HBr adsorbed on GaN(10-10), with one F on each top Ga and one H on each top N, coverage 1.01 per nm², intact; r²SCAN+rVV10; shortest H···Br hydrogen-bond distance (surface N-H donor) 2.71 Å; largest Δr(Br–H) upon adsorption 0.012 Å